First-principles data

compound  symmetry  method  volume [Å3/atom]
WNb₂  P3̄m1  PET-OMAD-S (machine-learned potential)  16.8